DFT results

[GGA-PBEsol] Hf3NbAl2C2 (space group P3m1, no. 156), Zn-on-Al substitution (next to 6 Al, 3 Hf and 3 Nb), 1 in every 8 substituted: substitution energy = 0.81 eV
[PET-OMat-S (machine-learned potential)] PtAu15 (space group P-6m2, no. 187), neutral Pt antisite on the Au site (site 5 of 5), supercell of 32 atoms, under platinum-rich conditions: ΔE_f = 0.10 eV
[r2SCAN+D3(BJ)+SOC] Zr2Ta2Rh (space group I4/mmm): volume per atom = 18.4 Å³/atom
[r2SCAN meta-GGA] ZrRh3Ge2 (space group P63/mmc): electronic DOS in a window of about ±0.4 eV centered on the Fermi energy = 0.322 states/eV per atom
[GGA-PBEsol] V3S5 (space group P-1, no. 2): electronic DOS in a window of about ±0.4 eV centered on the Fermi energy = 0.585 states/eV per atom, spin polarisation in the vicinity of the Fermi level = 9.03 %, largest on-site spin moment = 1.393 μB
[GGA-PBEsol] Li2UTe3 (space group C2/m), (010) surface, 19.1 Å film: mean nearest-neighbor separation = 2.902 Å, geometric slab thickness excluding atomic radii = 17.40 Å, smallest interatomic separation = 2.782 Å
[optB88-vdW] Zr2AgAl2 (space group P4/mbm, no. 127), neutral Ag antisite on the Zr site, 40-atom supercell: electronic DOS in a window of about ±0.4 eV centered on the Fermi energy = 0.558 states/eV per atom
[HSE06 hybrid DFT] Co3PdNi (space group R3m), (11-20) surface, 7.6 Å film (remark: doubtful: the run may have ended in a false, metastable or unconverged electronic or spin state): net magnetization = 1.45 μB/atom
[r2SCAN+rVV10] Ti4Ag3(110) surface (space group I4/mmm, no. 139), 4.1 Å thick: E_surf = 1.97 J/m²
[r2SCAN meta-GGA] K3LaF6(010) surface (space group C2/m, no. 12), 10.0 Å thick: E_surf = 0.28 J/m²
[EV93] NbIr3 (space group Pm-3m): electronic DOS in a window of about ±0.4 eV centered on the Fermi energy = 0.432 states/eV per atom
[HISS] LiVTiSe4(010) surface (space group Cm, no. 8), 6.9 Å thick (remark: doubtful: this k-mesh is coarse for a metal): electron affinity = 4.63 eV